{"compound": "methylated amorphous SiO2 (a model of SiOCH), with 2.8 Si-CH3 and 1.4 OH per nm²", "system": "full inhibitor layer of hexafluoroacetylacetone (enol) (bound by Hhfac + OH* → C5HO2F6* + H2O), 1.45 nm² cell, 0.7 molecules per nm²", "method": "r2SCAN+rVV10", "remark": "another form might fill its gaps; one patch of a glass that a learned potential made; the slab may have a lower form; this layer may not form", "mean surface-adsorbate O-Si bond length [Å]": 1.65, "average Bader partial charge of the largest surface-bound fragment of a molecule [e]": -0.88, "inhibitor-induced change in the dipole moment of the cell, relative to the uninhibited surface, positive if its positive end points away from the surface [e Å]": -0.20}
{"compound": "amorphous Si₃N₄ with 4.3×10¹⁴ cm⁻² NH₂ and 4.3×10¹⁴ cm⁻² NH", "system": "inhibitor layer of acetic acid (bound by AcOH + NH2* → C2H3O2* + NH3), 1.16 nm² cell, 0.9 molecules per nm²", "method": "r2SCAN+rVV10", "remark": "one patch of a glass that a learned potential made; the slab has a lower form", "mean surface-adsorbate O-Si bond length [Å]": 1.71, "average Bader partial charge of the largest surface-bound fragment of a molecule [e]": -0.88, "inhibitor-induced change in the dipole moment of the cell, relative to the uninhibited surface, positive if its positive end points away from the surface [e Å]": -0.05}